Simulation summary

Formula; Case; Functional; Remark; Common logarithm of the lowest-barrier rate per second for one of two metal-bound H moving to form a hydroxyl, the other H staying on metal, q = 0, 100 °C; Common logarithm of the lowest-barrier rate per second for one of two metal-bound H moving to form a hydroxyl, the other H staying on metal, q = 0, 250 °C; Common logarithm of the lowest-barrier rate per second for one of two metal-bound H moving to form a hydroxyl, the other H staying on metal, q = 0, 400 °C
an O vacancy holding two H in amorphous In-Zn oxide (In:Zn = 5:1); mean over sites; HSE06 + transition-state theory with r2SCAN prefactors; "a learned potential made the glass; not checked against measurements; a larger cell would probably lower r2SCAN's barrier at some sites"; 0.0; 3.8; 6.0